Calculated properties

Q: What does r2SCAN meta-GGA give for the YScZr4V6N6(1 0 0) surface (space group Pmm2, no. 25)?
A: The E_surf is 1.28 J/m².

Q: What does r2SCAN meta-GGA give for the Li8Ga(1 0 0) surface (space group I4/mmm, no. 139)?
A: The E_surf is 0.53 J/m².

Q: What does r2SCAN meta-GGA give for the (001) surface of BeAl2Ge2O8 (space group I41/acd)?
A: The E_surf is 1.50 J/m².

Task: estimate the r2SCAN meta-GGA result for the Ca3Ag8PdV16O48(0 0 1) surface (space group P4, no. 75) (remark: perhaps lowered by a distortion).
Answer: E_surf 0.80 J/m²

Task: estimate the r2SCAN+rVV10 result for the MgInGaTe4(1 0 1) surface (space group I-4, no. 82).
Answer: E_surf 0.49 J/m²

Task: estimate the r2SCAN+rVV10 result for the bulk Janus 3R-MoSeS(11-20) surface.
Answer: E_surf 1.97 J/m²

Q: What does r2SCAN meta-GGA give for the Ru2ZrGa(1 0 1) surface (space group P4/mmm, no. 123)?
A: The E_surf is 2.34 J/m².

Q: What does r2SCAN meta-GGA give for the Sc3WRe5(10-12) surface (space group P63/mcm, no. 193)?
A: The E_surf is 2.90 J/m².

Task: estimate the r2SCAN meta-GGA result for the Ti6Ru6OsAl(11-20) surface (space group R-3, no. 148).
Answer: E_surf 3.02 J/m²

Q: What does r2SCAN meta-GGA give for the TiPd2(1 0 3) surface (space group I4/mmm, no. 139)?
A: The E_surf is 1.87 J/m².

Task: estimate the r2SCAN meta-GGA result for the Ca3ZnC(1 1 1) surface (space group Pm-3m, no. 221).
Answer: E_surf 0.44 J/m²

Task: estimate the r2SCAN+U+rVV10 result for the monoclinic CoV2O6(2 0 -1) surface.
Answer: E_surf 1.11 J/m²

Task: estimate the r2SCAN+rVV10 result for the SnGe6(10-11) surface (space group R-3, no. 148).
Answer: E_surf 1.17 J/m²

Task: estimate the r2SCAN+rVV10 result for the BaPb3S4(3 1 0) surface (space group Pm-3m, no. 221).
Answer: E_surf 0.42 J/m²

Q: What does r2SCAN+rVV10 give for the InGa3S6(1 0 -1) surface (space group Pc, no. 7)?
A: The E_surf is 0.61 J/m².

Task: estimate the r2SCAN meta-GGA result for the TlPb7(3 1 1) surface (space group Fm-3m, no. 225).
Answer: E_surf 0.33 J/m²